Simulation summary

formula, system, theory, remark, "W 4f7/2 binding energy (referenced to the Fermi level, calibrated to one measured line) [eV]", W 4f7/2 core-level shift with respect to the substrate line [eV]
bare W(110), "surface W atom (bonded to 10 W, and to O of the adsorbate; 0.2 Å above the adsorbate-free surface's top heavy atom) beside reacted WOCl4 (split into ClOW (on W) and 3 × Cl (on W)), coverage 0.88 per nm²", PBEsol ΔSCF on r2SCAN+rVV10 geometries, "its lab check passed, but had no case like this; other products may be lower", 31.69, 0.30